Simulation summary

DFT-PBE run on Ti8Si5Ge3 (Cm, no. 8), at 4 GPa finished: average DOS within approximately ±0.4 eV of the Fermi level = 0.571 states/eV per atom
DFT-PBEsol run on orthorhombic Mo2C, +3% biaxial strain in the (001) plane, other dimensions held finished: average DOS within approximately ±0.4 eV of the Fermi level = 0.616 states/eV per atom, strain energy E_s = 47.18 meV atom⁻¹, average in-plane stress (tensile positive) = 18.89 GPa